{"compound": "CsCl-type RuAl(110) / N-terminated rock-salt TaN(111) (7 atomic planes) / CsCl-type RuAl(110) junction", "system": "layers given from bottom to top, coincidence supercell of 8:12:8 surface cells, strain ≤ 3%, close-packed directions rotated by 7° then 7° from one crystal to the next", "method": "r2SCAN", "remark": "an idealized interface; a layer is distorted or partly rebuilt", "net Bader charge of the lower RuAl layer normalised by area [e/nm²]": -3.4, "TaN net Bader charge per unit interface area [e/nm²]": 6.6, "net areal Bader charge of the upper RuAl layer [e/nm²]": -3.2}